Calculated properties

HSE06 with spin-orbit coupling predicts that SnSb2Te4 (R-3m) has an E_inv (HSE06, negative for inverted bands) of -0.19 eV, a HSE06+SOC band gap of 0.16 eV and a HSE06 topological band gap of 0.16 eV.
HSE06 with spin-orbit coupling predicts that Ge2Se3 (R-3m) has an E_inv (HSE06, negative for inverted bands) of -0.08 eV, a HSE06+SOC band gap of 0.00 eV and a HSE06 topological band gap of 0.00 eV.